At the PBE perturbation theory with r2SCAN-D4 force constants level, zinc zeolitic imidazolate framework with chlorine in the 2-position and nitrogen in the 4,5-positions shows a relative static permittivity εr(0) of 2.05. At the PBE perturbation theory for the electronic part and Born charges, with r2SCAN-D4 force constants level, SiGeO₄ zeolite TON with 2 bridging CF₂ groups shows a relative static permittivity εr(0) of 4.09. At the PBE perturbation theory for the electronic part and Born charges, with r2SCAN-D4 force constants level, SiO₂ zeolite TON with 3 bridging CF₂ groups shows a relative static permittivity εr(0) of 3.64. At the PBE-D4 level, chabazite-type SiGeO₄ with 1 bridging NH groups shows a relative static permittivity εr(0) of 3.64, an E_bind(H₂O) of 50.2 kJ mol⁻¹ and a density of 2.13 g/cc.